DFT results

Sc2SbS in No. 62, (111) face by r2SCAN+rVV10 => vacuum work function 3.0 eV
NiIn2GeO6 in P21/c by Meep, on r2SCAN+U with the gap of HSE06 => wire-grid polarization extinction ratio (PER) at 248 nm 6.7 dB, transmittance of the wire-grid polarizer at 248 nm 78 %
Zn2Al2S5 in No. 5, temperature: 300, bands: hse06, carriers: electrons, doping: 19 by strained cells' stresses (r2SCAN) => longitudinal modulus CL as entered in AMSET 91 GPa
chalcopyrite-type zinc tin phosphide by r2SCAN+rVV10 => heat of formation -0.3 eV per atom [observed: formation enthalpy -86.6 kJ/mol]
Nd3NSe3 in No. 62 by r2SCAN with independent particles and HSE06's gap, at long wavelengths => static birefringence Δn (IPA) 0.015, zero-frequency IPA refractive index n(0) 2.68
Pd8In2Sb in No. 123 by the Boltzmann equation for a metal (r2SCAN, scaled by Ziman's formula, with PBEsol's spin-orbit correction) => r2SCAN Ziman electron-phonon resistivity at 77 K, SOC-corrected where applicable 2.04 uOhm cm
Pd3Ag4 in No. 71 by Meep, on r2SCAN => wire-grid polarization extinction ratio (PER) at 365 nm 22.0 dB, transmittance of the wire-grid polarizer at 365 nm 65 %
scheelite strontium tungstate in No. 88 by Boltzmann equation in r2SCAN => coherence fraction κC/(κP + κC) at 300 K from r2SCAN BTE calculations 8.05 %, lattice thermal conductivity anisotropy ratio κ_max/κ_min at 300 K (BTE, r2SCAN) 1.05, minimum over directions of the r2SCAN lattice thermal conductivity (LTC) at 300 K 3.02 W/(m·K), r2SCAN BTE mode-averaged phonon linewidth normalized by frequency at 300 K 2.24 %, average lattice thermal conductivity at 300 K from the Boltzmann transport equation with r2SCAN 3.12 W/(m·K) [observed: thermal conductivity 3 W/(m K) (single crystal, 298 K)]
Ca2Ge3O8 in No. 12, (110) face by DFT-r2SCAN => surface energy 1.0 J m-2
Ta2MnAl3 in No. 194, (10-11) face by DFT-r2SCAN => surface energy 2.3 J m-2
Ti3GeO in No. 63 by r2SCAN with the coupling to phonons => Sommerfeld coefficient γ (r2SCAN, SOC-corrected where applicable) 8.12 mJ/(mol K²)
chalcopyrite AGSe in No. 122, temperature: 300 by DFT-HSE06 => c-axis lattice thermal conductivity at 300 K from the Boltzmann transport equation with HSE06 1.15 W/(m·K) [observed: thermal conductivity 1 W/(m K) (single crystal, along c)]
Ce6PaO12 in No. 148 by DFT-r2SCAN => theoretical bandgap 0.0 eV
Ra3Cr2S6 in No. 167 by DFT-r2SCAN => B0 56 GPa
Mg2SnGeN4 in No. 7, temperature: 300, mass of: Mg, mass: 72.6 by Boltzmann equation in r2SCAN, with Mg's mass set to 72.6 => wave-like tunneling fraction of the lattice thermal conductivity at 300 K from the Boltzmann transport equation in r2SCAN with the mass of one element altered 0.35 %, four-phonon contribution to the total scattering rate of heat-carrying phonons at 300 K with one element's mass modified (BTE, r2SCAN) 2.8 %, phonon MFP at 50% κL accumulation at 300 K from the r2SCAN BTE with the atomic mass of one element modified 317.9 nm, a-axis lattice thermal conductivity κ_lat at 300 K with mass substitution on one element (r2SCAN, phonon BTE) 44.58 W/(m·K), b-axis lattice thermal conductivity at 300 K (BTE, r2SCAN) with the atomic mass of one element changed 44.12 W/(m·K), κph ∥ c (300 K, phonon BTE, DFT-r2SCAN, modified mass for one element) 49.11 W/(m·K)
TlCuHfS3 in No. 63 by DFT-r2SCAN => theoretical bandgap 1.0 eV
Nb2MoRu in No. 225 by DFT-r2SCAN => transport spin polarization (negative if minority spins dominate) 0.00 %, smallest principal plasma frequency 4.64 eV, ħω_p (largest principal component) 4.64 eV, ρλ 14.6 10⁻¹⁶ Ω m², ρ × λ (best axis) 14.6 10⁻¹⁶ Ω m², resistivity scaling figure of merit ρ0 × λ (worst axis) 14.6 10⁻¹⁶ Ω m²
Ba4Lu6O13 in No. 45 by DFT-r2SCAN => optical permittivity ε_opt 3.89, lowest zone-center optical phonon frequency 46 1/cm, ω_max(Γ) with LO–TO splitting 746 1/cm, lowest polar transverse optical phonon frequency ωTO 46 1/cm, static birefringence 0.571
sulphotsumoite (Bi3Te2S) by vdW-DF-cx => heat of formation -0.2 eV per atom
strontium pyroantimonate weberite by DFT-HSE06 => total magnetic moment per atom 0.0 μ_B/atom
Ho2MgTiO6 in No. 14 by DFT-r2SCAN => average volume per atom 11 Å^3/atom
WMo2O6 in No. 136 by r2SCANh => maximum local moment m_max 1.35 Bohr magnetons, volume magnetization μ0M 0.00 T
Ba2Pt3 in No. 164 by DFT-r2SCAN => shear modulus 13 GPa, Young modulus 34 GPa
SnSi3O8 in P3221 by G₀W₀@r2SCAN (with r2SCAN's spin-orbit coupling added) => theoretical min. direct gap (G0W0, incl. SOC) 7.33 eV, theoretical difference between the direct and fundamental band gaps (G0W0+SOC) 0.07 eV
LaTeCl in No. 62 by DFT-HSE06 (remark: with a line 97% as strong at 67 cm⁻¹) => dominant Raman peak frequency from the HSE06 hybrid functional 103 1/cm
CsCl-type CaTl in No. 221, (110) face by r2SCAN+rVV10 => vacuum work function 3.3 eV
GdCo3B2 in No. 191, (11-22) face by DFT-r2SCAN => surface energy 2.4 J m-2
FeNi8 in I4/mmm by phonons alone in PBEsol, with the spins held in order, at 300 K => mean free path of conduction electrons at 300 K limited by lattice vibrations alone 68.6 nm, ρph(300 K) 1.92 uOhm cm
Ca3HgO4 in Pmmn, (011) surface by r2SCAN+rVV10 => surface energy 0.6 J m-2
Bi3InS6 in R3m by HSE06 with spin-orbit coupling => SOC-included electronic gap at the HSE06 level 0.81 eV
SrMn2P2 in No. 139 by r2SCANh => theoretical Eg (direct) 1.46 eV, calculated density 4.22 g/cm³, formation energy ΔEcp relative to the most competing phases 23 meV per atom
Sc6AsSe5 in C2/m, (131) surface by DFT-r2SCAN => surface energy 0.6 J m-2